DFT results

Calculations on a 5-layer stack of WSe2 in AbA BcB CaC AcA CbC stacking (stacking notation starts at the bottom, capitals mark anions) with HSE06 on r2SCAN+rVV10 geometries (remark: not checked against measurements) yield a calculated VBM–CBM gap of 1.63 eV.
With HSE06 on r2SCAN+rVV10 geometries, we obtain for Pca2₁ ZrO2 with 6.25% Gd on cation sites, compensated by vacancies on 1.56% of O sites (lattice-matched to the polar phase's (001) plane under +2% biaxial strain, own minimum-energy orientation, cation disorder from a single Zr30Gd2O63 SQS) (remark: not checked against measurements; 4f levels left out) a calculated VBM–CBM gap (counting any defect levels) of 5.01 eV.
With HSE06 on r2SCAN+rVV10 geometries, we obtain for an antiparallel bilayer of WSi2N4 on MoSi2N4 in AbBcBbA CbBaBbC stacking (stacking listed bottom to top, anions in uppercase, layers strained to a common in-plane lattice constant) (remark: not checked against measurements) a calculated VBM–CBM gap of 2.07 eV.
With rev-vdW-DF2, we obtain for an antiparallel bilayer of HfSe2 in AbC AcB stacking (at -2% biaxial strain, sites lettered from the bottom, anions in capitals) (remark: not checked against measurements; rough, as the gap is nearly or fully closed) a calculated VBM–CBM gap of 0.12 eV.
Calculations on P42/nmc tetragonal Hf0.5Zr0.5O2, Ca on 3.12% of cation sites, compensating O vacancies on 1.56% of O sites (lattice-matched to the polar phase's (001) plane under -1% biaxial strain, own minimum-energy orientation, cation disorder from a single Zr16Hf15CaO63 SQS) with HSE06 on r2SCAN+rVV10 geometries (remark: not checked against measurements) yield a calculated VBM–CBM gap (counting any defect levels) of 5.61 eV.
With HSE06 on r2SCAN+rVV10 geometries, we obtain for zb-ZnO:Mg with Mg on 50% of cation sites (fully relaxed, single Zn24Mg24O48 SQS) (remark: this method missed its lab check) a calculated VBM–CBM gap (counting any defect levels) of 3.62 eV.
Calculations on the tetragonal (P4mm) phase of bulk KNbO3 (mechanically free) with LDA on r2SCAN+rVV10 geometries (remark: not checked against measurements) yield a calculated VBM–CBM gap of 1.53 eV.
Calculations on wurtzite AlN with 33.3% Sc on the cation sublattice ((0001) thin film under -3% biaxial strain, one quasirandom Al32Sc16N48 supercell) with r2SCAN (remark: the same calculation in HSE06 missed its lab check) yield a calculated VBM–CBM gap (counting any defect levels) of 3.98 eV.
With HSE06 on r2SCAN+rVV10 geometries, we obtain for wurtzite-structure AlN containing 16.7 at.% magnesium and 16.7 at.% hafnium relative to total cations ((0001) thin film under -1% biaxial strain, one quasirandom Al32Mg8Hf8N48 supercell) (remark: this method missed its lab check) a calculated VBM–CBM gap (counting any defect levels) of 3.46 eV.
With LDA, we obtain for P42/nmc tetragonal Hf0.5Zr0.5O2 containing 6.25% carbon on the metal sites (fully relaxed, single Hf15Zr15C2O64 SQS) (remark: not checked against measurements; the tetragonal cell is distorted, and is tetragonal only on average) a calculated VBM–CBM gap (counting any defect levels) of 3.92 eV.
Calculations on wurtzite AlN with 16.7% Gd on the cation sublattice ((0001) thin film under -1% biaxial strain, one quasirandom Al40Gd8N48 supercell) with HSE06 on r2SCAN+rVV10 geometries (remark: this method missed its lab check; 4f levels left out) yield a calculated VBM–CBM gap (counting any defect levels) of 4.49 eV.
With HSE06, we obtain for wurtzite GaN with La on 16.7% of the cation sites (stress-free, one quasi-random Ga40La8N48 cell) (remark: this method missed its lab check) a calculated VBM–CBM gap (counting any defect levels) of 2.51 eV.
With LDA, we obtain for Ti-doped antipolar orthorhombic Pbca ZrO2 with 6.25% of the cation sites occupied by Ti (lattice-matched to the polar phase's (111) plane under +2% biaxial strain, own minimum-energy orientation, cation disorder from a single Zr30Ti2O64 SQS) (remark: not checked against measurements) a calculated VBM–CBM gap (counting any defect levels) of 2.93 eV.
With HSE06 on r2SCAN+rVV10 geometries, we obtain for Fe-doped m-HfO2 (P21/c), 6.25 cat% Fe, with 1.56% compensating O vacancies (fully relaxed, single Hf30Fe2O63 SQS) (remark: not checked against measurements) a calculated VBM–CBM gap (counting any defect levels) of 3.75 eV.
Calculations on Ce-doped antipolar orthorhombic Pbca ZrO2 with 6.25% of the cation sites occupied by Ce (lattice-matched to the polar phase's (111) plane under +2% biaxial strain, own minimum-energy orientation, cation disorder from a single Zr30Ce2O64 SQS) with r2SCAN+rVV10 (remark: not checked against measurements) yield a calculated VBM–CBM gap (counting any defect levels) of 2.35 eV.
Calculations on Ca/Hf co-substituted GaN in the layered hexagonal phase, kept flat, with cation-site fractions of 16.7% and 16.7%, respectively (fully relaxed, single Ga32Ca8Hf8N48 SQS) with HSE06 on r2SCAN+rVV10 geometries (remark: this method missed its lab check) yield a calculated VBM–CBM gap (counting any defect levels) of 2.33 eV.
With r2SCAN+rVV10, we obtain for layered hexagonal (held flat) Al0.83Sc0.17N with O on 6.25% of the anion sites and compensating vacancies on 2.08% of the cation sites (stress-free, one quasi-random Al39Sc8N45O3 cell) (remark: the same calculation in HSE06 missed its lab check) a calculated VBM–CBM gap (counting any defect levels) of 2.83 eV.
With HSE06 on r2SCAN+rVV10 geometries, we obtain for wurtzite-structure GaN containing 4.17 at.% calcium and 4.17 at.% zirconium relative to total cations (fully relaxed, single Ga44Ca2Zr2N48 SQS) (remark: this method missed its lab check) a calculated VBM–CBM gap (counting any defect levels) of 3.17 eV.
With LDA, we obtain for indium and tantalum co-doped Hf0.5Zr0.5O2, monoclinic P21/c polymorph, 12.5% and 12.5% of cation sites respectively (fully relaxed, single Hf12Zr12In4Ta4O64 SQS) (remark: not checked against measurements) a calculated VBM–CBM gap (counting any defect levels) of 3.33 eV.
Calculations on tetragonal (P42/nmc) HfO2 co-doped with 3.12 at.% Al and 3.12 at.% Nb (cation basis) (fully relaxed, single Hf30AlNbO64 SQS) with PBEsol (remark: not checked against measurements; the tetragonal cell has distorted in this method) yield a calculated VBM–CBM gap (counting any defect levels) of 3.26 eV.
With r2SCAN+rVV10, we obtain for tetragonal (P42/nmc) HfO2 with Ce on 12.5% of the cation sites (clamped to the polar phase's (001) plane at 0% biaxial strain, in its own lowest orientation, one quasi-random Hf28Ce4O64 cell) (remark: not checked against measurements; the tetragonal cell is distorted, and is tetragonal only on average) a calculated VBM–CBM gap (counting any defect levels) of 2.39 eV.
With HSE06 on r2SCAN+rVV10 geometries, we obtain for a 4-layer stack of InSe in AbbA BaaB AccA CaaC stacking (stacking notation starts at the bottom, capitals mark anions) (remark: not checked against measurements) a calculated VBM–CBM gap of 1.52 eV.
Calculations on the (31-40) 180° domain wall in wurtzite BN (IDB*, kink density 1 per 3.5 cells, wall displacement via kink migration, εxx = εyy = +2% with z along the polar axis) with r2SCAN+rVV10 (remark: not checked against measurements; small changes of the gap are unreliable) yield a calculated VBM–CBM gap (of a single domain, on the supercell's k-mesh) of 5.90 eV, a calculated VBM–CBM gap (with the walls, on the supercell's k-mesh) of 5.84 eV, a VBM position relative to the single-domain VBM of -0.01 eV and a conduction band edge energy referenced to the single-domain conduction band edge of -0.07 eV.
Calculations on Pca2₁ HfO2 with 6.25% Lu on cation sites, compensated by vacancies on 1.56% of O sites (zero stress, one Hf30Lu2O63 SQS supercell, coherent switching path through the t-phase) with HSE06 on r2SCAN+rVV10 geometries (remark: the tetragonal structure is distorted) yield a calculated VBM–CBM gap (at the transition state) of 5.60 eV.